Calculated properties

We ran PBEsol on ZrCo$_{2}$Si$_{2}$ in I4/mmm (biaxial ε$_{∥}$ = -2%, (001) plane) and found that its average volume per atom is 12.9 A^3/atom. When sodium hexafluoroarsenate in Fm$\bar{3}$m (with the lattice vectors of NaSbF$_{6}$) is calculated with PBEsol, the isotropic shear modulus μ (Hill approximation) is 5.32 GPa, the VRH-averaged elastic modulus E is 13.35 GPa, the C$_{11}$ is 19.63 GPa, the C$_{12}$ is 3.85 GPa and the C$_{44}$ is 4.06 GPa. When ZnAg$_{2}$O$_{4}$ in I4$_{1}$/a is calculated with PBEsol, the enthalpy of formation is -0.40 eV/atom. We ran r2SCAN on silver selenide in I4/mmm (with the lattice vectors of Ag$_{2}$Te) and found that its calculated bandgap energy is 0.00 eV. As measured, unstrained Ag2Se (P212121) has a band gap of 0.07 eV (approximate).